a-In–Ga–Zn–O with cation ratio In:Ga:Zn = 3:1:2, O atom (neighbours Ga at 1.90 Å (which has 4 O), Zn at 1.98 Å (4 O), In at 2.13 Å (5 O); 1.72 Å from the defect) at an O vacancy (charge +2; the missing O was bonded to 3 In and 1 Ga; nearest metals Ga at 2.2 Å, In at 2.3 Å, In at 2.4 Å, In at 2.5 Å and Zn at 3.2 Å) / r2SCAN ΔSCF (remark: not checked against measurements; a learned potential made the glass; without the cell's charged background, about 0.2 eV higher per unit of positive charge) / O 1s BE shift vs. mean O BE of the defect-free film 1.00 eV
H/Si(001)-(2×1), H-covered everywhere but the reaction site, reaction SiCl2(g) → SiCl2* (addition to dangling bonds; the Si atom bridges the two sites) at the two atoms of one dimer (bare Si and bare Si), slab model with a 2.36 nm² lateral cell / rev-vdW-DF2//r2SCAN+rVV10 (remark: not checked against measurements; one of the step's bonds has already formed) / E_ads before reaction (negative = bound) -1.89 eV
decomposition of surface-bound Pt(CH3C(O)CHC(CH2)O) to adsorbed Pt and adsorbed CH3C(O)CHC(CH2)O on platinum (111) / r2SCAN+rVV10//rev-vdW-DF2 (remark: the same calculation in rev-vdW-DF2 missed its lab check) / ETS − EIS, with the adsorbed reactant as initial state 1.00 eV
cubic HfO2 (111) slab model (space group P-43m, 5 cation layers, no substrate), at -4.5% biaxial strain, bare, held to its symmetry / r2SCAN+rVV10 (remark: not checked against measurements; keeps its phase only while its symmetry is held) / interlayer spacing between cation layers 1 and 2 (numbered from the positively polarized surface) 3.072 Å / interlayer spacing between cation layers 2 and 3 (numbered from the positively polarized surface) 3.143 Å / interlayer spacing between cation layers 3 and 4 (numbered from the positively polarized surface) 3.144 Å / interlayer spacing between cation layers 4 and 5 (numbered from the positively polarized surface) 3.136 Å
exit-channel complex of the gas-phase TaI5 + Si2H6 → Ta(SiH3)I4 + SiH3I silylation, in the singlet electronic state / ωB97X-D3(BJ) / d(Si–I) for the bond formed by the reaction 2.44 Å / Mayer bond order of the Si–I bond formed in the reaction 1.06
dissociation of CF3CHF into C2HF3 and F in the gas phase, parent molecule: 1,2,2,2-tetrafluoroethyl radical / ωB97M-V//ωB97X-D3(BJ) (remark: not checked against measurements) / bond strength (BDE, 0 K) 2.89 eV
F-exchanged β-Si3N4(0001) (initially 6.0 OH and 6.0 NH per nm², 0.7 OH per nm² replaced by F), reaction OH(surface) + 1/2 F2(g) → F(surface) + 1/2 O2(g) + 1/2 H2(g), periodic surface cell, 1.50 nm² in area / r2SCAN+rVV10 (remark: not checked against measurements; the starting surface has a lower form) / coverage-averaged reaction energy, 0 → this coverage -0.68 eV
clean TiN(100) surface, RuO4 adsorbed on a full inhibitor layer of ethanol (bound by EtOH → C2H5O* + ½ H2; 6.7 per nm²), less one molecule per cell,, 1.78 nm² of surface per supercell / transition-state theory on rev-vdW-DF2//r2SCAN+rVV10 (remark: not checked against measurements; with estimated vibrations) / Arrhenius activation energy Ea,des for desorption of the intact molecule, T = 250 °C 5.22 eV / base-10 logarithm of the rate constant for desorption of the intact molecule in s⁻¹ at 150 °C -44.4 / base-10 logarithm of the rate constant for desorption of the intact molecule in s⁻¹ at 250 °C -32.5 / base-10 logarithm of the rate constant for desorption of the intact molecule in s⁻¹ at 350 °C -24.5
Zr5CuSb3 [P63/mcm], r2SCAN structure / r2SCAN with spin–orbit coupling + Boltzmann transport with a constant relaxation time (remark: the same calculation in r2SCAN missed its lab check on Hall coefficients for a constant mean free path; so anisotropic that a polycrystal's value can lie far from the mean) / ordinary RH (B ∥ a, B → 0, 295 K) 4.60 ×10⁻¹⁰ m³/C / RH (ordinary, B → 0, B ∥ c, T = 295 K, negative if electron-like) -14.2 ×10⁻¹⁰ m³/C / directional mean of the ordinary Hall coefficient for ωcτ ≪ 1 at 295 K (RH < 0 for electrons) -1.66 ×10⁻¹⁰ m³/C
amorphous InGaZnO4 quenched at 270 K/ps, In atom (bonded to 5 O and 1 H; to 6 O without the defect; 2.06 Å from the defect) at an O vacancy holding one H (charge -1; as H on metal; the missing O was bonded to 2 In and 2 Zn; nearest metals Zn at 1.8 Å, In at 2.1 Å, Zn at 2.1 Å, In at 2.4 Å and Ga at 3.3 Å) / LAK on r2SCAN geometries (remark: such values missed their lab check, which had only other elements; a learned potential made the glass; it may ionize in a larger cell; metals trap two of the electrons, and in HSE06 such forms are almost never as stable as charge +1) / indium-115 quadrupolar coupling C_Q 267 MHz
Si0.5Ge0.5(100), with OH on each dimer's Si and H on its Ge, on alternate sides of the row, etch step (*Ge)(*GeH)(*Si)Si(OH) + HCl(g) → (*Ge)(*GeH)(*Si)SiCl + H2O(g) (HCl replacing OH), at the Si that starts bonded to O at 1.66, Si at 2.36, Ge at 2.40 and Ge at 2.47 Å, whose 1.66 Å bond breaks, 1.22 nm² cell / transition-state theory on r2SCAN+rVV10 (remark: this method missed its lab check on barriers; one random arrangement of the alloy) / common logarithm of the rate in s⁻¹ per empty site for crossing the barrier from the gas at 1 Torr and 25 °C -5.4 / common logarithm of the rate in s⁻¹ per empty site for crossing the barrier from the gas at 1 Torr and 250 °C -2.2 / common logarithm of the rate in s⁻¹ per empty site for crossing the barrier from the gas at 1 Torr and 600 °C -0.5 / log10 of the rate constant in s⁻¹ for passage from the adsorbed state through the TS at 25 °C -2.9 / log10 of the rate constant in s⁻¹ for passage from the adsorbed state through the TS at 250 °C 3.6 / log10 of the rate constant in s⁻¹ for passage from the adsorbed state through the TS at 600 °C 6.9
methylated a-SiO2 (SiOCH model) with 2.8 Si-CH3 and 1.4 OH per nm², dicarbonyl(cyclopentadienyl)cobalt adsorbed on a full inhibitor layer of bis(dimethylamino)dimethylsilane (bound by SiMe2(NMe2)2 + H* → SiC4H12N* + C2H7N; 0.7 per nm²), cell footprint 1.45 nm², gas pressure set to 10 Pa / transition-state theory on rev-vdW-DF2//r2SCAN+rVV10 (remark: not checked against measurements; one patch of a glass that a learned potential made; the slab may have a lower form; with estimated vibrations) / log10 of the equilibrium fractional coverage by the intact molecule at 250 °C, ignoring reactions -9.2
copper dialuminide [I4/mcm], freestanding 3-nm-thick (101)-oriented thin film, 48-atomic-layer slab, Al-terminated on both sides, unrelaxed spacing of 0.34 Å to the subsurface Cu layer / PBEsol on rescaled r2SCAN geometries (remark: this method missed its lab check on elements' work functions) / electron work function 4.58 eV
fluorinated α-Al2O3(0001) with 15.3 F/nm², ligand transfer F* + AlCl(CH3)2 → Cl* + AlF(CH3)2, which hands Cl to a top Al atom (originally bonded to 3 O and 3 F), periodic surface cell, 1.37 nm² in area / RPBE//r2SCAN+rVV10 (remark: not checked against measurements) / E_ads before reaction (negative = bound) 0.23 eV / E_rxn for the most stable form of the surface found, isolated reactants to isolated products 1.09 eV
wurtzite AlN:Mg,Zr (25 cation% Mg, 25 cation% Zr, dopants filling adjacent basal cation planes sequentially), variable-cell relaxation to zero stress, Al24Mg12Zr12N48 supercell / r2SCAN+rVV10 (remark: this method missed its lab check) / ε∞,⊥ 5.33 / electronic dielectric constant along [0001] 5.29
one N atom replacing one O atom in amorphous In-Zn oxide (In:Zn atomic ratio 1:2), at the oxygen position bound to zinc at 1.92, 1.99 and 2.08 Å and to indium at 2.10 Å before defect formation / HISS (remark: a learned potential made the glass; not checked against measurements, and a related check on crystals missed; a single hole may be bound too weakly; one site in one model) / U_eff -1.36 eV